First-principles data

formula  symmetry  case  functional  remark  result
Pb2AsVO6  Amm2  same cell size and shape as Pb2SbVO6  DFT-PBEsol  doubtful  mean density of states in a window of roughly ±0.2 eV centred on E_F 0.225 states/eV per atom
Ag3CuCl4  R-3m  -  GFN1-xTB (tight binding)  -  frequency of the lowest Γ-point optical mode (negative values denote imaginary frequencies) 45.02 cm⁻¹
Zr2VRu3Si3  Amm2  -  DFT-PBEsol  -  magnetic moment per atom 0.11 μB per atom
LaSc2LuO6  R3  -  DFT-PBEsol  without LO-TO splitting  highest-frequency Γ mode without LO–TO splitting 655 cm⁻¹